single Ir adatom at a B-type step on Ir(111) with 50% Ta in the edge row, at every other site by transition-state theory on r²SCAN+rVV10 (remark: this method missed its lab check on barriers; the added element's arrangement is assumed) → hop frequency per pathway on the terrace at 25 °C 59000 s⁻¹, hop frequency per pathway on the terrace at 100 °C 2e+06 s⁻¹, hop frequency per pathway on the terrace at 250 °C 1.1e+08 s⁻¹, hop frequency per pathway on the terrace at 400 °C 1.1e+09 s⁻¹
a single Mo adatom at a close-packed step, with Ag in every second site of its edge, of Mo(110) by transition-state theory on r²SCAN+rVV10 (remark: this method missed its lab check on barriers; the adatom is metastable, as it's lower once it enters or rearranges the surface; the slab's magnetism may be an artefact; the added element's arrangement is assumed) → hop frequency per pathway on the terrace at 25 °C 11 s⁻¹, hop frequency per pathway on the terrace at 100 °C 2000 s⁻¹, hop frequency per pathway on the terrace at 250 °C 750000 s⁻¹, hop frequency per pathway on the terrace at 400 °C 2e+07 s⁻¹